ZrIrSi₂ (space group Pmn2₁)
functional: DFT (r2SCAN)
remark: doubtful: it includes the strain energy of another functional's geometry
formation enthalpy: -0.75 eV per atom

WReS₃Te (space group P2₁/m)
functional: r2SCAN+rVV10
atomic volume: 20.0 Å3/atom

CaCl₂, ultrathin sheet
functional: DFT (LDA)
E_vac − E_CBM: 2.81 eV

cuprite (Cu₂O)
functional: rigid-ion Morse (force field)
elastic stiffness constant C11: 105.8 GPa
elastic stiffness constant C12: 113.9 GPa
elastic stiffness constant C44: 19.63 GPa
observed: C11 = 126.1 GPa (cuprite, 293 K), C12 = 100.3 GPa (pulse-echo), C44 = 12.1 GPa (pulse-echo)

MgCdZnSe₃ (space group P3m1)
functional: DFT-PBE
hole effective mass (harmonic mean over directions): 0.323 m_e
modulus of rigidity (Hill average): 17.93 GPa
VRH-averaged elastic modulus E: 47.82 GPa
elastic stiffness constant C11: 75.66 GPa
elastic stiffness constant C12: 34.96 GPa

SnPbS₂ (space group P4/mmm), strained +1.5% in shear between [110] and [001]
functional: DFT-PBEsol
average nearest-neighbor distance ⟨d_NN⟩: 2.913 Å
distance from lead to the closest atom in its first coordination shell: 2.913 Å
largest Pb–ligand distance in the first coordination shell: 2.914 Å

LaAlGe (space group I4₁md)
functional: DFT-PBE
remark: doubtful
DOS near E_F (about ±0.2 eV): 0.234 states/eV per atom

HfWN₂ (space group P6̄), ε_biax = -2.25% in the (0001) plane
functional: DFT-PBE
length of lattice vector a: 5.135 Å
lattice parameter c: 5.926 Å
ρ_calc: 14.37 g/cm3
average nearest-neighbor distance ⟨d_NN⟩: 2.076 Å
distance from nitrogen to the closest atom in its first coordination shell: 1.989 Å
largest N–ligand distance in the first coordination shell: 2.201 Å